Simulation summary

Si: silicon with 2 O and 2 P added, and 2 Si removed, in charge state +1, structure 3d29d4
functional: PBEsol
energy relative to the starting structure: -2.24 eV